TaVCo₄ in F4̄3m
functional: MACE-MPA-0 (machine-learned potential)
remark: without LO-TO splitting
top zone-centre optical mode: 344 cm-1